Si–Si bond cleavage by aqueous OH⁻ at the (100)-like SiHF-Si edge site of the H-terminated Si10 cage cluster, 3 further explicit waters, etchant at 1 mol/L, associative path by LC-ωPBE-D3(BJ)/SMD//B3LYP-D4 (remark: this method missed its lab check; no saddle was found, so a constrained structure stands in for it) => free energy of the second transition state (Si–Si bond breaking) with respect to the isolated reactants at 25 °C 10.6 kJ/mol
bare wurtzite ZnO(101̄0) surface, Cl atom (in Cl2Hf; bonded to Hf, and to Zn of the surface; one of 2 alike) of the adsorbed product of the step HfCl3* → HfCl2* + Cl* (earlier: HfCl4 dissociates at its bond to Cl), coverage 0.75 per nm² by r2SCAN+rVV10 (remark: the product may have lower forms) => Cl–Hf bond length 2.56 angstrom, adsorbate–substrate bond distance d(Cl–Zn) 2.37 angstrom, height above the topmost non-hydrogen atom of the adsorbate-free surface 1.9 angstrom
glassy InGaZnO₄, In atom (neighbours O at 2.08, 2.14, 2.21, 2.26 and 2.28 Å; H at 1.89 Å; nearest metal Zn at 3.02 Å; 1.89 Å from the defect) at an O vacancy holding two H (charge 0; as two H on metals; the missing O was bonded to 3 In and 1 Zn; nearest metals Zn at 1.9 Å, In at 2.2 Å, In at 2.2 Å, In at 2.3 Å and Zn at 3.0 Å) by r2SCAN ΔSCF (remark: not checked against measurements; a learned potential made the glass) => ΔEB(In 3d) with respect to the pristine-film In average -0.08 eV
the gas-phase reaction MoF2Cl3 → MoF2Cl2 + Cl by ωB97M(2)//PBE0-D3(BJ) => reaction enthalpy for bond cleavage at 298 K 228.9 kJ/mol
antiparallel BL HfS₂ in the AbC AcB → AbC BaC sliding transition, under a vertical pressure of 1 GPa, sites lettered from the bottom, anions in capitals by DFT (LDA) (remark: not checked against measurements) => 2D elastic tensor component C11 of one layer 86.6 N/m, 2D elastic tensor component C12 of one layer 15.0 N/m
amorphous HfO2 with 6.7 OH per nm², reaction [C5H7O2]* + Hf(NMe2)4 → NMe2* + [C5H7O2]Hf(NMe2)3* (Hf(NMe2)4 = tetrakis(dimethylamido)hafnium) at a full inhibitor layer of acetylacetone (enol) (bound by Hacac + OH* → C5H7O2* + H2O; 3.3 per nm²), less one molecule per cell,, 1.19 nm² cell by rev-vdW-DF2//r2SCAN+rVV10 (remark: not checked against measurements; one patch of a glass that a learned potential made; other bonds change too) => E(adsorbed products) − E(separated reactants) 0.05 eV
bare W(110), Mo(CO)6 adsorbed on a full inhibitor layer of butyltrihydroxysilane (bound by Si(nBu)(OH)3 → SiC4H11O3* + ½ H2; 5.4 per nm²), less one molecule per cell,, 1.48 nm² cell by transition-state theory on r2SCAN+rVV10 (remark: not checked against measurements; the reference layer relaxed to a lower form; with estimated vibrations) => molecular desorption activation energy from the local Arrhenius slope at 250 °C 0.48 eV, base-10 logarithm of the Arrhenius A factor for non-dissociative desorption in s⁻¹ at 250 °C 16.4, log10[k_des,mol (s⁻¹)] at 150 °C 10.7, log10[k_des,mol (s⁻¹)] at 250 °C 11.8, log10[k_des,mol (s⁻¹)] at 350 °C 12.5
non-crystalline In–Ga–Zn oxide with [In]:[Ga]:[Zn] = 5:1:6, In atom (neighbours O at 2.07, 2.14, 2.19, 2.21, 2.22 and 2.42 Å; nearest metal Zn at 2.93 Å; 5.64 Å from the defect) at an O vacancy (charge +1; the missing O was bonded to 2 In and 2 Zn; nearest metals In at 2.0 Å, Zn at 2.1 Å, In at 2.2 Å, Zn at 2.6 Å and Ga at 3.6 Å) by HSE06 on r2SCAN geometries (remark: a learned potential made the glass; this form is never the stable one in HSE06) => s-orbital spin population in the atom's PAW sphere 0.001 electrons, spin-up minus spin-down p occupancy of the atom's PAW sphere 0.001 electrons, d spin density integrated over the atom's PAW sphere 0.001 electrons
*CH₂C(N)N → *CH₂CN + *N on the Ni/Si-terminated NiSi(111) facet by r2SCAN+rVV10//rev-vdW-DF2 (remark: not checked against measurements) => reaction energy with each species adsorbed separately 0.07 eV
gaseous Ge(NH2)2, name: diamidogermanium by ωB97M-V//ωB97X-D3(BJ) (remark: an electronic state is unsure) => ΔE_relax (cation, neutral geometry → cation geometry) -0.60 eV
BF3 adsorbed on β-Si3N4(0001) with 6.0 NH2 and 6.0 NH per nm², coverage 0.67 per nm², intact by r2SCAN+rVV10 => E_def,surf 0.44 eV, deformation energy of the adsorbate 1.49 eV, interaction energy of the strained adsorbate and surface in the distortion/interaction analysis -3.42 eV, nonlocal correlation contribution to the adsorption energy (dispersion) -0.18 eV, change in zero-point vibrational energy on adsorption 0.02 eV, highest harmonic vibrational frequency of the adsorbate 1166 cm-1
Zn₂SiO₄ with an amorphous structure, reaction Si-O + H2O → Si-OH + H-O of one molecule with one Si-O bond, mean over 3 typical bonds by PBE0-D3(BJ) on r2SCAN+rVV10 geometries (remark: barely checked against measurements; a learned potential made the glass; probably about 0.2 eV too low, to judge by coupled cluster on molecules; the search is unsure in glasses with a metal; at some sites the attacked bond doesn't fully break; includes the molecule's move from another atom, where it may react more easily) => transition-state energy above the molecule's lowest state beside the bond 1.42 eV
trisilylamine adsorbed on bare anatase TiO2(101), coverage 0.86 per nm², intact by r2SCAN+rVV10 (remark: at best metastable, as a reacted form is lower in r2SCAN+rVV10) => shortest bond length between an H atom of the adsorbate and an Ti atom of the surface 2.20 angstrom, largest Δd(Si-H) on adsorption 0.020 angstrom, largest Δd(Si-N) on adsorption 0.014 angstrom
amorphous Ga2O3, H atom (of a hydroxyl; nearest O at 0.981 and 1.85 Å; its O has Ga at 1.92 Å (which has 4 O), Ga at 2.06 Å (5 O)) at interstitial H (charge -1; as a hydroxyl; nearest metals Ga at 2.4 Å, Ga at 2.5 Å, Ga at 2.5 Å, Ga at 2.6 Å and Ga at 2.9 Å) by HSE06 on r2SCAN geometries (remark: such values missed their lab check, which had only other elements; a learned potential made the glass; metals trap two of the electrons, and in HSE06 such forms are almost never as stable as charge +1) => ²H NMR quadrupolar coupling parameter C_Q 0.242 MHz, asymmetry ηQ of the quadrupole coupling tensor 0.05
gaseous PtBr, name: platinum monobromide by ωB97X-D3(BJ) => zero-point energy EZP 0.017 eV, harmonic vibrational frequency 274 cm-1
amorphous SiO₂ surface bearing 4.1 OH groups per nm², reaction [C2H3O2]* + Hf(MeCp)2Me2 → Me* + [C2H3O2]Hf(MeCp)2Me (Hf(MeCp)2Me2 = dimethylbis(methylcyclopentadienyl)hafnium) at a full inhibitor layer of acetic acid (bound by AcOH + OH* → C2H3O2* + H2O; 3.4 per nm²), 1.45 nm² cell by optB88-vdW//r2SCAN+rVV10 (remark: not checked against measurements; one patch of a glass that a learned potential made; the separated products may be too high; the slab has a lower form) => net reaction energy with reactants and products at infinite separation -0.36 eV
gas-phase dissociative electron attachment e⁻ + W(CO)4(CNMe) → W(CO)4 + CNMe⁻ (as loosely held pieces), CNMe: methyl isocyanide by PBE0-D3(BJ)//ωB97X-D3(BJ) (remark: not checked against measurements) => thermochemical threshold at 0 K 2.56 eV
a shorted capacitor of wurtzite Al0.67Sc0.33N (0001) between Al(111) electrodes, 8 cation planes thick, ordered alloy with zigzag chains of the rarer cation, fcc Al strained to fit the film, abrupt single-domain model, with 1/3 F added for each outermost cation at its top interface, polarized away from the top interface, at the interface that the polarization points toward by r2SCAN+rVV10 (remark: not checked against measurements; an electrode reconstructed) => distance between the film's outermost cation plane and the first electrode plane 2.72 angstrom, interface-plane rumpling on the electrode side 0.04 angstrom, total Bader charge in the interface-side half of the electrode slab -2.79 e/nm², average Bader charge of the film's outermost N atoms -2.24 e, max. height of film N above the film's terminating cation layer -0.50 angstrom
gas-phase reaction GaH2(OtBu) → GaH2 + OtBu by a collision-limit estimate on CCSD(T)//PBE0-D3(BJ) (remark: not checked against measurements) => log10 of the upper-bound first-order rate constant (s⁻¹) in the high-pressure limit at 200 °C -26.6, log10 of the upper-bound first-order rate constant (s⁻¹) in the high-pressure limit at 300 °C -18.8, log10 of the upper-bound first-order rate constant (s⁻¹) in the high-pressure limit at 400 °C -13.2
wurtzite GaN co-doped with Zn (16.7% of cation sites) and Zr (16.7% of cation sites), stress-free, one quasi-random Ga32Zn8Zr8N48 cell, single domain by DFT-r2SCAN (remark: the same calculation in r2SCAN+rVV10 missed its lab check) => 33 component of the piezoelectric strain tensor d 9.2 pm/V, 31 component of the piezoelectric strain tensor d -3.6 pm/V, 15 component of the piezoelectric strain tensor d -3.4 pm/V, d33,f of a substrate-clamped film along the c axis 6.23 pm/V
amorphous indium gallium oxide (In:Ga = 1:5 in atomic ratio) with interstitial oxygen by DFT-r2SCAN (remark: a learned potential made the glass; not checked against measurements, and a related check on crystals missed) => standard deviation of the ε(0/-2) transition level across defect sites 0.21 eV, standard deviation of ε(0/-2) − E_VBM across sites 0.24 eV
sapphire (Al₂O₃), rhodium dopant on an aluminum site, neutral, 1e20 defects/cm³ by r2SCAN + T-matrix and Boltzmann transport (remark: this method missed its lab check) => ⟨τph-def⁻¹⟩ at 2 THz 0.82 ns⁻¹, ⟨τph-def⁻¹⟩ at 3 THz 5.0 ns⁻¹, ⟨τph-def⁻¹⟩ at 4 THz 21 ns⁻¹, ⟨τph-def⁻¹⟩ at 6 THz 150 ns⁻¹, ⟨τph-def⁻¹⟩ at 8 THz 110 ns⁻¹, ⟨τph-def⁻¹⟩ at 12 THz 95 ns⁻¹
non-crystalline In–Ga–Zn oxide with [In]:[Ga]:[Zn] = 1:3:6, Zn atom (neighbours O at 1.88, 1.88, 2.11 and 2.25 Å; nearest metal Ga at 2.99 Å; 2.56 Å from the defect) at an O vacancy (charge +2; the missing O was bonded to 1 Ga and 2 Zn; nearest metals Ga at 1.8 Å, Zn at 2.6 Å, Zn at 3.0 Å, Zn at 3.3 Å and Zn at 3.5 Å) by DFT-r2SCAN (remark: such values missed their lab check; a learned potential made the glass; includes a lasting rearrangement of the glass) => ⁶⁷Zn quadrupole coupling constant (C_Q) -32.4 MHz, asymmetry ηQ of the quadrupole coupling tensor 0.86
CoCl₂ (101̄4), reaction Co(py)2* + 2 Cl* → Co vacancy + CoCl2(py)2(g) (py = pyridine) at a top Co atom (originally bonded to 5 Cl), 1.49 nm² cell by RPBE//r2SCAN+rVV10 (remark: not checked against measurements) => etch product desorption energy -0.42 eV
interstitial H in amorphous In-Ga-Zn oxide (In:Ga:Zn = 2:1:2), 161-atom sample no. 3, Fermi level at the conduction band minimum, against ½H2 by HSE06 (relaxed in HSE06) (remark: a learned potential made the glass; not checked against measurements) => formation energy at the most stable site in charge state +1 -1.13 eV, minimum formation energy across sites in the -1 charge state, excluding non-hydride configurations at -1 0.98 eV, formation energy of a hydroxyl with two nearby trapped electrons at the most stable site in charge state -1 0.35 eV
an O vacancy near the interface of amorphous HfO2 on amorphous InGaZnO4, 1.4 Å into the amorphous InGaZnO4 from interface 1, at a site bonded to 1 Ga + 2 Zn by DFT-HSE06 (remark: one site in one model; a metastable level; the glass itself may hold the carrier; includes a wider rearrangement of the stack; the carrier is trapped on other atoms nearby; not converged with the cell's size; this method missed its lab check; includes rebonding) => charge transition level above the a-InGaZnO₄ VBM for 0 → +1, at the fixed geometry of the initial charge state 1.43 eV, Franck-Condon relaxation energy in charge state +1 after the vertical transition from 0 1.20 eV, ΔQ (+1/0) 9.7 amu^½ Å
surface reaction CH₂CHCH₂(ads) + O(ads) → CH₂CHCH(ads) + OH(ads) on Ir(211) by optB88-vdW//rev-vdW-DF2 (remark: the same calculation in rev-vdW-DF2 missed its lab check) => activation barrier from reactants adsorbed at infinite separation 1.79 eV
3-atom Rh cluster on F-covered Si(100)-(2×1), each dimer atom bearing one F, lowest form found, including any reaction with the surface by r2SCAN+rVV10 (remark: this method missed its lab check; may include a change of the surface itself; an atom lies within the surface; it reacts with the surface, and a lower structure may well be missing) => energy per metal atom referenced to the bulk phase of the metal 0.41 eV, Eb/n relative to isolated gas-phase atoms (positive = bound) 5.37 eV
ZrO₂ with an amorphous structure, reaction Zr-O + HCl → Zr-Cl + H-O of one molecule with one Zr-O bond, at one 2.05 Å bond picked as typical, with the attacked Zr bonded to 7 O, and the leaving O to 3 Zr at angles of 98° and 140° to the bond by rev-vdW-DF2 on r2SCAN+rVV10 geometries (remark: the same calculation in r2SCAN+rVV10 missed its lab check on reaction energies; a learned potential made the glass; other bonds change too; the search is unsure in glasses with a metal; the molecule falls apart with no barrier; the attacked bond doesn't fully break; includes a lasting rearrangement of the glass) => E(product) − E(empty glass) − E(free molecule) 1.43 eV
HF-assisted H₂O₂ oxidation of the Si-Si bond of the Si model cluster Si(OH)₃-SiH₃ in aqueous solution, 3 further explicit waters, etchant at 1 mol/L, its parts already together, multistep oxidation by PBE0-D3(BJ)/SMD//B3LYP-D4 (remark: this method missed its lab check) => Δ‡G at 25 °C (greatest increase from the reactants or any preceding local minimum) 79.5 kJ/mol, log10 of the per-bond transition state theory rate in s⁻¹ at 25 °C with 1 M preformed etchant complex -1.1
SiO₂ glass with six Si atoms per OH group (represented by Si₃₆O₇₅H₆), one Xe atom, at one cell's lowest site, centred 3.24 Å from the nearest atom of the undisturbed glass, closest contact Xe to O 3.29 Å by r2SCAN+rVV10 (remark: not checked against measurements; the glass is a bond-switching model) => dissolution energy (referenced to the free gas, negative if favorable) -0.29 eV, ZPE term in the dissolution energy 0.01 eV
adsorbate-free Ag(111) surface, ordered monolayer of the thiol C6H5F9S (R-SH → RS* + ½ H2, R = 1H,1H,2H,2H-perfluorohexyl), 2.32 molecules per nm², 1 per cell by BEEF-vdW on rev-vdW-DF2 geometries (remark: not checked against measurements; without the metal adatoms that real thiolates bind) => monolayer formation energy per molecule from the uncoated substrate and the vapor (negative values favorable) -0.80 eV